* Y3AlO6 (R3): MACE-MPA-0 (machine-learned potential) Hill-averaged shear modulus GH 68.28 GPa, polycrystalline Young's modulus (Hill) 177.9 GPa, C11 277.1 GPa, C12 136.6 GPa, C13 92.49 GPa, C33 194.4 GPa
* ordered PbGe₀.₅Si₂.₅ (Cmm2): PET-OMat-S (machine-learned potential) Hill-averaged shear modulus GH 30.22 GPa, polycrystalline Young's modulus (Hill) 76.85 GPa, ν_VRH 0.271, polycrystalline longitudinal sound velocity 4.339 km s⁻¹, polycrystalline transverse sound velocity 2.431 km s⁻¹, ΘD (elastic) 273.8 K
* CCrNTi (R3m): PET-OMat-S (machine-learned potential) (remark: not the ground state) Hill-averaged shear modulus GH 103.3 GPa, polycrystalline Young's modulus (Hill) 267.2 GPa, C11 373.1 GPa, C12 146.0 GPa, C13 123.4 GPa, C33 401.2 GPa
* ordered Si₀.₅Ge₀.₅ (Imm2): PBEsol Hill-averaged shear modulus GH 56.82 GPa, polycrystalline Young's modulus (Hill) 138.2 GPa, ν_VRH 0.216, estimated Vickers hardness (empirical correlation) 8.580 GPa, polycrystalline longitudinal sound velocity 6.321 km s⁻¹
* FeMnNi₂ (P4/mmm): MEAM (force field) Hill-averaged shear modulus GH 66.41 GPa, polycrystalline Young's modulus (Hill) 176.2 GPa, ν_VRH 0.326, polycrystalline longitudinal sound velocity 5.615 km s⁻¹, polycrystalline transverse sound velocity 2.851 km s⁻¹, ΘD (elastic) 420.3 K
* S₂SeSn₃ (P3̄m1): PBEsol Hill-averaged shear modulus GH 32.96 GPa, polycrystalline Young's modulus (Hill) 83.46 GPa, C11 102.2 GPa, C12 31.14 GPa, C13 46.07 GPa, C33 84.03 GPa
* SiSSe (P3m1), on the lattice of GeSSe: PET-OMat-S+D3(BJ) (machine-learned potential) Hill-averaged shear modulus GH 20.49 GPa, polycrystalline Young's modulus (Hill) 50.53 GPa, C11 112.8 GPa, C12 30.67 GPa, C13 8.12 GPa, C33 29.83 GPa
* N₃PY₄ (Pm3̄m): optB88-vdW Hill-averaged shear modulus GH 98.66 GPa, polycrystalline Young's modulus (Hill) 235.9 GPa, C11 276.4 GPa, C12 55.62 GPa, C44 91.51 GPa